At the r2SCAN+rVV10 level, chalcopyrite copper aluminum ditelluride shows an electron DOS mass of 1.13 m0, a hole density-of-states effective mass of 0.74 m0, a closest approach in energy of the next band to the lowest conduction band in the vicinity of the CBM of 0.00 eV, an effective electron mass mn* in the direction of lowest mass of 0.37 m0, a largest principal value of the conduction-band effective mass tensor of 0.43 m0 and an energy of the lowest opposite-spin conduction state above the conduction band minimum of 0.00 eV.